| crystal | system | functional | remark | result |
|---|---|---|---|---|
| α-cristobalite SiO2(101) with 4.9 single silanols per nm² | band of the O-H stretch of weakly hydrogen-bonded OH bonded to Si (2 modes per cell) at the reacting site after the step O-SiMe3* + HfCl4 → O-HfCl3* + SiMe3Cl (earlier: SiMe3(NMe2) binds at O-H and loses NMe2 as HNMe2), 1.6 nm² cell | r2SCAN+rVV10 | not checked against measurements; the product may have lower forms | infrared intensity I⊥ (per cell, field perpendicular to the surface plane) 83 km/mol |
| amorphous phase of In-Ga-Zn-O with 4:1:1 cation stoichiometry | O atom (bonded to 3 In and 1 Zn at 1.94 to 2.22 Å), defect-free, quenched sample 5 | r2SCAN with semicore states | such values missed their lab check; a learned potential made the glass; the sign means little, as η is near 1 | oxygen-17 quadrupolar coupling C_Q 1.36 MHz |
| pristine Ti(0001) | ordered monolayer of the phosphonic acid C8H19O3P (R-PO(OH)2 → RPO3H* + ½ H2, R = octyl), 3.37 molecules per nm², 1 per cell | rev-vdW-DF2 | this kind of calculation missed its lab check; r2SCAN+rVV10's magnetism here may be an artefact; a packing that reacted further is lower, so the layer may not last; without spin, though the layer may be magnetic | film thickness from the topmost atom of the uncoated substrate to the topmost atom of the monolayer, ignoring hydrogen 9.4 angstrom |
| first transition state in the aqueous cleavage of the Si-F bond of Si(OH)3-F by OH⁻ | 6 further explicit waters, etchant at 1 mol/L, associative path; at this point: Si-O forms and H transfer | B3LYP-D4/C-PCM | - | Si-F bond distance (bond to the leaving group) 1.635 angstrom; modulus of the imaginary frequency ωi 151 cm⁻¹; bond-forming Si–O distance 2.543 angstrom; angle between the incoming and leaving groups at the reaction center 178 deg |
| reaction Ir(EtCp)(chd)* + O* → Ir(chd)* + cyclo[C(CH2CH3)(O)CHCHCHCH]* on Ir(211) precovered with 7.7 O per nm² | 1.82 nm² cell, chd: 1,3-cyclohexadiene | harmonic transition-state theory on RPBE//rev-vdW-DF2 | an adsorbate's ring lies on the surface, and has nearly left its metal; the path may rise further; only an estimate, as no saddle converged; may be too fast, as any rise to the separated fragments isn't counted | log10 of the site-normalized forward rate constant in s⁻¹ at unit coverages, 200 °C 6.8; log10 of the site-normalized forward rate constant in s⁻¹ at unit coverages, 300 °C 8.3; log10 of the site-normalized forward rate constant in s⁻¹ at unit coverages, 400 °C 9.3 |
| Cl-terminated Si0.5Ge0.5(100)-(2×1) with one Cl per dimer atom | etch step H(g) → H (on the site's neighbour Ge), with the surface's Si-Ge parted (the first reaction of H• near the Si-Ge back bond of (*Ge)2SiCl2; once the site has reacted with 1 Cl2), near the site: one Ge that starts bonded to Si at 2.37, Si at 2.39, Si at 2.42 and Ge at 2.47 Å, 1.22 nm² cell | rev-vdW-DF2//r2SCAN+rVV10 | r2SCAN+rVV10 missed its lab check on barriers; another bond may react more easily; includes the strain of a crowded layer; one random arrangement of the alloy; semilocal DFT tends to lower or remove radicals' barriers; the saddle may be that of another motion | intrinsic activation barrier (referenced to the adsorbed reactants) 0.03 eV; ETS (relative to separated reactants) -0.03 eV; reverse activation barrier 1.17 eV; Ea,overall (largest value of later-state energy minus earlier-state energy) 0.03 eV |
| fully passivated Ge(100)-2×1 with one SH on each dimer atom along one side of the row and one H on each along the other | band of the antisymmetric deformation of CH3 bonded to N (12 modes per cell) at the reacting site after the step S-H* + Hf(NMe2)4 → S-Hf(NMe2)3* + HNMe2, 1.3 nm² cell | rev-vdW-DF2 | the product may have lower forms | intensity-weighted centroid of the harmonic frequencies 1441 cm⁻¹ |
| surface obtained by adding 1.1 F atoms per nm² to bare Al(110) | recoil ejection of F from the surface, kick along the outward normal to the F atom, which has 1 F-Al bond to the surface and is outermost, 0.90 nm² cell at 0 K, one trajectory after a recoil of 6.581 eV | r2SCAN molecular dynamics | the fragment may still share charge with the slab where its flight was stopped | force on F at 6.87 fs (positive back toward the surface) 3.39 eV/Å; force on F at 14.92 fs (positive back toward the surface) 2.61 eV/Å; force on F at 22.86 fs (positive back toward the surface) 1.83 eV/Å; force on F at 34.17 fs (positive back toward the surface) 2.05 eV/Å; force on F at 47.46 fs (positive back toward the surface) 0.57 eV/Å; force on F at 59.46 fs (positive back toward the surface) 0.43 eV/Å |